Computed values

Within HSE06+D3, orthorhombic Sc2Te3 (Immm, orthorhombic) is found to have a magnetic moment of 0.00 μB per atom.
Within r2SCAN+rVV10, rhombohedral SiP2S6 (R3, rhombohedral) is found to have a magnetic moment of 0.00 μB per atom.
Within r2SCAN+rVV10, monoclinic NaGeNbO5 (Cc, monoclinic) is found to have a magnetic moment of 0.00 μB per atom.
rhombohedral BeMnO3 (R-3c, rhombohedral) was studied in DFT (r2SCAN), where its magnetic moment equals 0.00 μB per atom.
LiBa3CeMgCd4As7 (Pm) was studied in DFT (r2SCAN), where its magnetic moment equals 0.00 μB per atom.
rhombohedral La3Mg2P2S2 (R-3m, rhombohedral) was studied in r2SCAN+rVV10, where its magnetic moment equals 0.00 μB per atom.
Within DFT (r2SCAN), AlSbO4 (Cmm2) is found to have a magnetic moment of 0.00 μB per atom.
Within DFT (r2SCAN), cubic Fe5Al3 (Im-3m, cubic) is found to have a magnetic moment of 1.50 μB per atom.
Within hybrid DFT (HSE06), HgAl2SiAs4 (I-42m) is found to have a magnetic moment of 0.00 μB per atom.
Within r2SCAN+U, orthorhombic BaMn2O3 (Immm, orthorhombic) is found to have a magnetic moment of 0.00 μB per atom.
rhombohedral MgZn3Ti4O12 (R3, rhombohedral) was studied in DFT (r2SCAN), where its magnetic moment equals 0.00 μB per atom.
Within DFT (r2SCAN), rhombohedral BaSrTe2 (R-3m, rhombohedral) is found to have a magnetic moment of 0.00 μB per atom.